Computed values

r2SCAN ΔSCF on r2SCAN+rVV10 geometries run on fluorinated monoclinic HfO2(-111) with a surface F density of 18.3 × 10¹⁴ cm⁻², surface Hf atom (bonded to 4 F and O, and to C of the adsorbate; 0.2 Å below the adsorbate-free surface's top heavy atom) beside reacted InMe3 (split into C2H6In (on F) and CH3 (on Hf)), coverage 0.76 per nm² (remark: its lab check passed, but had no case like this; the surface is metastable, as it has a lower form; its calibration, in a metal, may not carry over; other products may be lower; less sure for a transition metal in a compound) finished: Hf 4f7/2 core ionization energy (relative to the vacuum level of the surface with no adsorbate, calibrated using one experimental peak) = 24.39 eV